DFT results

[PBEsol on HSE06 geometries] alpha-quartz SiO2 (P3221), interstitial Cu, charge 0, spin 1/2, about C2 symmetry, nucleus: O with 2 Si at 1.60 to 1.71 Å, 2.5 Å from the atom with the most spin, mean of 2 alike (remark: this charge is never the stable one): isotropic hyperfine interaction with the oxygen-17 nucleus = -104 MHz, ¹⁷O anisotropic hfi parameter (A∥ − a)/2 = -23.1 MHz, quadrupolar coupling constant χ of oxygen-17 = -4.32 MHz, spin density integrated over the atom's Voronoi cell = 0.150 electrons
[DFT (LDA)] layered hexagonal GaN alloyed with Sc (16.7% of the cation sublattice), flat layers imposed, εxx = εyy = -1% referred to the wurtzite phase's (0001) plane, one SQS realization, Ga40Sc8N48 (remark: not checked against measurements): unit-cell dimension a = 3.176 Å, unit-cell parameter c = 5.003 Å
[DD-r2SCAN] wurtzite gallium nitride, Ir interstitial defect (Ir_i), ground-state structure at each charge state q (remark: not checked against measurements): lowest eigenvalue of the elastic dipole tensor in charge state +1, with the Fermi level at the VBM (positive for lattice expansion) = 25.8 eV, middle eigenvalue of the elastic dipole tensor, charge state +1, EF at the valence band maximum (positive for lattice expansion) = 26.9 eV, largest elastic dipole eigenvalue at charge +1, Fermi energy at the valence-band maximum (positive if the lattice expands) = 33.0 eV
[r2SCAN+rVV10] Mo(CO)6 adsorbed on bare θ-TaN(0001), ending in Ta, coverage 1.12 per nm², intact (remark: this method missed its lab check; the program warned about an electronic state; partly dissociated, with a bond stretched by over 18%; the surface is metastable, as it has a lower form; at best metastable, as a reacted form is lower in r2SCAN+rVV10): Ead (negative values indicate attraction to the surface) = -8.37 eV
[r2SCAN+rVV10] hydroxylated α-Al2O3(0001), with 15.3 bridging OH per nm², band of the symmetric Si-Cl stretch of Cl bonded to Si (mixed with the motion of the slab's own bonds; skeletal bend at Si bonded to three Cl and O; one mode per cell) at the reacting site after the step O-H* + SiCl4 → O-SiCl3* + HCl, 1.4 nm² cell (remark: the product may have lower forms; less sure, as it couples to atoms that were held): proportion of the band due to the named motion = 41 %
[transition-state theory on ωB97M-V//PBE0-D3(BJ)] gas-phase reaction Te(OiPr)2 → TeH(OiPr) + Me2CO (remark: not checked against measurements): log10(k∞/s⁻¹) at 200 °C = -6.9, log10(k∞/s⁻¹) at 300 °C = -3.3, log10(k∞/s⁻¹) at 400 °C = -0.8
[rev-vdW-DF2] Mo(N(CH3)2)4 adsorbed on Si-terminated tetragonal MoSi2(112) precovered with 6.1 Cl per nm², 1.65 nm² of surface per periodic cell (remark: the surface itself rearranges; includes a transfer of charge that depends on the cell, and is probably overstated; the search may have missed a lower arrangement of the layer; may include a further rebuilding of the surface): Bader net charge Q_ads = 0.77 e, work function change upon adsorption, ΔΦ = -2.07 eV, highest harmonic vibrational frequency of the adsorbate = 3054 cm^-1
[ωB97M-V/C-PCM//B3LYP-D4] In–O bond cleavage in In(OH)2(H2O)-OIn(OH)2(H2O) (In2O3 cluster model) by HF2⁻ and NH4⁺ in aqueous solution, 3 extra explicit H2O, [etchant] = 1 M (pre-associated), not the lowest path found, metal first coordinates the incoming group (remark: this method missed its lab check; the metal has fewer neighbors than in many solids, so may react far more easily than its film; the metal may hold too few waters; ωB97M-V's barriers on metals are below measured ones; forms with a further bridge, which can be much lower, were left out): Gibbs free energy of activation ΔG‡ at 25 °C for the greatest climb from the reactants or any previously reached minimum = 63.2 kJ/mol